Computed values

Within HSE06, InTeO₃Cl (space group P2₁/c) is found to have an electronic part of the relative permittivity (ε_el) of 3.94, a RI of 1.99, a birefringence of 0.207, a below-bandgap Fresnel reflectance of 0.109 and an electronic dipole polarizability of 11.6 Å³ per formula unit.
formicaite (C₂H₂CaO₄) was studied in r2SCAN and r2SCAN+rVV10, where its electronic part of the relative permittivity (ε_el) equals 2.43, its RI equals 1.56, its birefringence equals 0.025, its below-bandgap Fresnel reflectance equals 0.047, its electronic dipole polarizability equals 7.90 Å³ per formula unit and its highest LO frequency of the IR-active modes equals 2996 1/cm.